When the Si–vacancy complex (Si_N–V_N) in β-Si3N4 (charge -3, spin 1/2, on the N site with 3 Si at a mean 1.74 Å and the N site with 3 Si at a mean 1.74 Å, about C1 symmetry, nucleus: Si with 3 N at 1.85 to 1.90 Å and 1 Si at 2.34 Å, with the most spin) is calculated with PBEsol on HSE06 geometries (remark: the isotropic part lacks core polarization), the ²⁹Si a_iso is -302 MHz and the ²⁹Si anisotropic HFCC A_aniso (A∥ = A_iso + 2A_aniso) is -14.7 MHz.